Crystal & Symmetry & System & Functional & Remark & off-centre shift of zinc relative to the lattice site [Å] \\
\hline
4H-SiC & P63mc & Zn on Si's site, 4H polytype, hexagonal (h) Si site, neutral, 2 unpaired electrons & r²SCAN & rough, as its electronic state depends on the k-points & 0.07 \\
wurtzite GaN & P63mc & Zn on Ga's site, charge -1 & r²SCAN & - & 0.01 \\